{"compound": "Cu2O(100) with 5.6 bridging OH per nm² (a model of copper's native oxide)", "system": "reaction O-H* + Hf(NMe2)4 → O-Hf(NMe2)3* + HNMe2 (Hf(NMe2)4 = tetrakis(dimethylamido)hafnium) at a full inhibitor layer of aniline (bound by aniline + OH* → C6H6N* + H2O; 4.2 per nm²), 1.43 nm² cell, gas at 10 Pa", "method": "transition-state theory on rev-vdW-DF2//r2SCAN+rVV10", "remark": "not checked against measurements; from a constrained structure, not a true saddle; the final products' energy is unknown; with estimated vibrations", "log10 of the net turnover frequency in s⁻¹ at 150 °C, neglecting competing reactions": -55.6, "log10 of the net turnover frequency in s⁻¹ at 250 °C, neglecting competing reactions": -46.0, "log10 of the net turnover frequency in s⁻¹ at 350 °C, neglecting competing reactions": -39.5}
{"compound": "gaseous HI", "system": "10 Pa in 100 Pa of N2", "method": "unimolecular rate theory on ωB97M(2)//PBE0-D3(BJ)", "remark": "the same calculation in ωB97M-V missed its lab check on main-group rates", "log10 of the upper-bound overall first-order rate of one-step unimolecular decomposition in s⁻¹ at 100 °C": -33.4, "log10 of the upper-bound overall first-order rate of one-step unimolecular decomposition in s⁻¹ at 200 °C": -24.9, "log10 of the upper-bound overall first-order rate of one-step unimolecular decomposition in s⁻¹ at 300 °C": -19.4, "log10 of the upper-bound overall first-order rate of one-step unimolecular decomposition in s⁻¹ at 400 °C": -15.6}